At the r2SCAN level, KYbS2 [R-3m] shows a mean Bader charge on potassium atoms of 0.81 e, a mean Bader charge on ytterbium atoms of 1.88 e and a mean Bader charge on sulfur atoms of -1.34 e.

According to r2SCAN, BaSrNi4Sn2 [P-6m2] has a mean Bader charge on barium atoms of 1.21 e, a mean Bader charge on strontium atoms of 1.37 e, a mean Bader charge on nickel atoms of -0.51 e and a mean Bader charge on tin atoms of -0.27 e.

At the r2SCAN level, V4FeNi15 [P4/mmm] shows a mean Bader charge on vanadium atoms of 1.15 e, a mean Bader charge on iron atoms of 0.55 e and a mean Bader charge on nickel atoms of -0.34 e.

According to r2SCAN, B2 NiBe has a mean Bader charge on nickel atoms of -1.56 e and a mean Bader charge on beryllium atoms of 1.56 e.

At the r2SCAN level, Mg11Cu4In9 [Cmmm] shows a mean Bader charge on magnesium atoms of 1.51 e, a mean Bader charge on copper atoms of -1.48 e and a mean Bader charge on indium atoms of -1.19 e.

According to r²SCAN+rVV10, BaNi2 [P2_1/m] has a mean Bader charge on barium atoms of 0.83 e and a mean Bader charge on nickel atoms of -0.42 e.

According to r2SCAN, CmFeAsO [P4/nmm] has a ⟨q_Bader⟩(Cm) of 1.96 e, a mean Bader charge on iron atoms of 0.50 e, a mean Bader charge on arsenic atoms of -1.14 e and a mean Bader charge on oxygen atoms of -1.32 e.

According to r2SCAN, Pt5AlSi [P4/mmm] has a mean Bader charge on platinum atoms of -0.76 e, a mean Bader charge on aluminum atoms of 2.18 e and a mean Bader charge on silicon atoms of 1.60 e.

According to r²SCAN+U+rVV10, Cr(NH3)2HP2O7·3H2O [P-1] has a mean Bader charge on nitrogen atoms of -1.20 e, a mean Bader charge on hydrogen atoms of 0.56 e, a mean Bader charge on chromium atoms of 1.91 e, a mean Bader charge on phosphorus atoms of 3.87 e and a mean Bader charge on oxygen atoms of -1.45 e.

At the r²SCAN+rVV10 level, Tl3Sr2CeSe6 [C2/m] shows a mean Bader charge on thallium atoms of 0.58 e, a mean Bader charge on strontium atoms of 1.49 e, a mean Bader charge on cerium atoms of 1.82 e and a mean Bader charge on selenium atoms of -1.09 e.

At the r²SCAN+U+rVV10 level, CrCl3·6H2O [R-3c] shows a mean Bader charge on chromium atoms of 2.01 e, a mean Bader charge on oxygen atoms of -1.25 e, a mean Bader charge on hydrogen atoms of 0.64 e and a mean Bader charge on chlorine atoms of -0.72 e.

According to r2SCAN, SrB2O4 [Pbcn] has a mean Bader charge on strontium atoms of 1.68 e, a mean Bader charge on boron atoms of 2.42 e and a mean Bader charge on oxygen atoms of -1.63 e.